DFT results

## bare Co(0001), surface Co atom (bonded to H and 9 Co; level with the adsorbate-free surface's top heavy atom; one of 2 alike) beside reacted trisilylamine (split into H8NSi3 (on Co) and H (on Co)), coverage 1.19 per nm²
PBEsol ΔSCF on r2SCAN+rVV10 geometries results
remark: its lab check passed, but had no case like this; its calibration, in a metal, may not carry over; other products may be lower; about the mean of a spin-split line
core-level Co 2p3/2 binding energy (from the Fermi level, calibrated to one measured line): 778.19 eV

## Si-terminated bare CoSi2(111) surface (outermost trilayer Si-Co-Si), surface Co atom (bonded to 7 Si, and to N of the adsorbate; 1.3 Å below the adsorbate-free surface's top heavy atom) beside intact adsorbed NO, θ = 0.91 nm⁻²
RPBE ΔSCF on r2SCAN+rVV10 geometries results
remark: its lab check passed, but had no case like this; its calibration, in a metal, may not carry over
core-level Co 2p3/2 binding energy (from the Fermi level, calibrated to one measured line): 778.64 eV